Formula & Symmetry & Case & Functional & Remark & Result \\
\hline
tetragonal Y$_{12}$In$_3$Al & No. 123 & tin substitutional on indium (site 2 of 2), 1 in 6 & GGA-PBEsol & - & density of states N(E) averaged over approximately E$_F$ ± 0.4 eV 1.152 states/eV per atom \\
tetragonal Mg$_3$SnSe$_4$ & No. 121 & - & r²SCAN & - & lattice parameter along the a axis 6.176 angstrom; unit cell dimension c 12.15 angstrom \\
tetragonal YAlSi & No. 109 & neutral argon interstitial defect, 30-atom cell, from the pure elements & r2SCAN+D3(BJ) & doubtful: it includes the strain energy of another functional's geometry & formation energy E$_f$ 6.09 eV \\
rhombohedral Cs$_2$K$_2$HgSb$_2$(11$\bar{2}$0) surface & No. 166 & 9.1 Å film & r²SCAN & - & specific surface energy 0.22 J m⁻² \\
hexagonal Ni$_2$InBi & No. 187 & neutral indium antisite on the bismuth site (site 1 of 2), 36-atom cell, from the pure elements & HSE06 & doubtful: it includes the strain energy of another functional's geometry & formation energy E$_f$ -0.22 eV \\
cubic Nb$_6$WAl & No. 200 & neutral niobium antisite on the tungsten site, 32-atom cell, from the pure elements & OFR2 & doubtful: it includes the strain energy of another functional's geometry & formation energy E$_f$ 0.14 eV \\
orthorhombic Ga$_7$BAs$_4$Sb$_4$ & No. 38 & selenium substitutional on arsenic (site 1 of 3), 1 in 8 & r2SCAN+D3(BJ) & - & computed width of the largest electronic gap close to E$_F$ 0.334 eV; computed energy of the lowest unoccupied state relative to the highest occupied state 0.000 eV \\
orthorhombic YNiIn$_2$(001) surface & No. 63 & 3.6 Å film & HSE06 & doubtful: it includes the strain energy of another functional's geometry & specific surface energy 1.39 J m⁻² \\
tetragonal NiAu$_2$In & No. 123 & - & r2SCAN+rVV10 & - & density of states N(E) averaged over approximately E$_F$ ± 0.4 eV 0.443 states/eV per atom \\
Mg6Bi2N & Fm-3m & (111) surface, 5.2 Å film & MACE-MPA-0 (machine-learned potential) & - & specific surface energy 0.38 J m⁻² \\
TiB & Cmcm & (100) surface, 9.8 Å film & HSEsol & - & density of states N(E) averaged over approximately E$_F$ ± 0.2 eV 0.313 states/eV per atom \\
rhombohedral Mo$_3$Co$_3$Al$_2$(10$\bar{1}$0) surface & No. 155 & 10.0 Å film & r2SCAN+rVV10 & doubtful: it includes the strain energy of another functional's geometry & specific surface energy 2.66 J m⁻² \\